Simulation summary

Q: What does PET-OMat-S (machine-learned potential) give for a sheet of GeSb2S4?
A: The mean in-plane stiffness (2D Young's modulus) is 69.23 N/m.

Q: What does SevenNet-l3i5 (machine-learned potential) give for L21 VFe2Al (+2% biaxial strain in the (110) plane, other dimensions held)?
A: The strain energy is 12.85 meV per atom and the average in-plane stress (σ_xx + σ_yy)/2 (tensile > 0) is 8.504 GPa.

Task: estimate the LDA result for indium gallium antimonide (In2GaSb3) [P3m1, No. 156].
Answer: lowest q = 0 optical phonon frequency ν_opt (minus sign if imaginary) 31.68 cm^-1

Q: What does LDA give for ZrTi2SSe5 [P3m1]?
A: The mean density of states in a window of roughly ±0.2 eV centred on E_F is 0.265 states/eV per atom.

Q: What does MACE-MPA-0 (machine-learned potential) give for zirconium vanadium nitride (Zr3V2N5) [R-3m, No. 166] (at 15 GPa)?
A: The average volume per atom is 10.3 A^3/atom.

Task: estimate the PBE result for Pb3GeSn2 [Imm2, No. 44] (remark: doubtful: it includes the strain energy of another functional's geometry).
Answer: formation energy from the elements 0.19 eV per atom

Q: What does PBEsol give for titanium molybdenum nitride (TiMo3N4) [P-6m2, No. 187] (+1.6% uniaxial strain along [11-20], other dimensions held)?
A: The mean nearest-neighbour distance is 2.136 Å, the shortest Mo–X distance (X in the first shell) is 2.122 Å and the maximum distance from Mo to its first-shell neighbors is 2.228 Å.

Task: estimate the PBEsol result for hafnium tungsten vanadium oxide (Hf2WVO8) [Cmmm, No. 65] (-1% biaxial strain in the (100) plane).
Answer: total magnetic moment per atom 0.25 μ_B/atom

Q: What does PBEsol give for rock-salt magnesium selenide [Fm-3m, No. 225]?
A: The electron band mass is 0.28 mₑ.

Task: estimate the optB88-vdW result for PbSiGe2 [P-4m2].
Answer: bulk modulus K 47 GPa

Q: What does LDA give for ordered Cd0.625Hg0.375Te [Pm, No. 6] (+3% biaxial strain in the (010) plane)?
A: The lattice parameter a is 8.093 Å, the b is 4.421 Å, the c lattice constant is 15.36 Å, the mass per unit volume is 6.600 g cm⁻³, the mean nearest-neighbour distance is 2.810 Å and the shortest Hg–X distance (X in the first shell) is 2.816 Å.

Q: What does HSE06@PBE give for hexagonal trisodium antimonide (at 1 GPa)?
A: The computed minimum direct band gap is 1.162 eV.
When Na3Sb (α, P63/mmc) at ambient pressure is measured, the band gap is 1.1 eV.

Q: What does rev-vdW-DF2 give for disilicon trioxide [Cmcm, No. 63]?
A: The average volume per atom is 10.8 A^3/atom.

Q: What does PET-OMAD-S (machine-learned potential) give for W6CdSiSe6 [P-6]?
A: The formation energy from the elements is -0.07 eV per atom.

Q: What does PBE give for NaLiNb2Se6 [R32] (at 6 GPa)?
A: The computed E_gap is 0.00 eV.

Q: What does LDA give for TiMoS2Te2 [P-6m2, No. 187] (+0.5% biaxial strain in the (0001) plane)?
A: The average volume per atom is 20.8 A^3/atom.